Simulation summary

Compound & System & Theory & Remark & kB T² d ln k_des/dT for the gaseous product at 250 °C [eV] & log10 k_des (k_des in s⁻¹) for the gaseous product at 250 °C \\
\hline
amorphous HfO2 with 6.7 OH per nm² & reaction O-H* + Mo(NMe2)4 → O-Mo(NMe2)3* + HNMe2 (Mo(NMe2)4 = tetrakis(dimethylamido)molybdenum), 1.19 nm² cell, gas at 10 Pa & transition-state theory on ωB97M-V//r²SCAN+rVV10 & not checked against measurements; one patch of a glass that a learned potential made; the path was followed in a higher electronic state & 0.81 & 10.3 \\
amorphous SiO2 with 4.1 OH per nm² & reaction RuCpEt(CO)2 → Ru(C5H5)Et(CO)* + CO (RuCpEt(CO)2 = dicarbonyl(cyclopentadienyl)(ethyl)ruthenium) at a full inhibitor layer of acetic acid (bound by AcOH + OH* → C2H3O2* + H2O; 3.4 per nm²), 1.45 nm² cell, gas at 10 Pa & transition-state theory on ωB97M-V//r²SCAN+rVV10 & not checked against measurements; one patch of a glass that a learned potential made; the separated products may be too high; the slab has a lower form; with estimated vibrations & 0.25 & 11.9 \\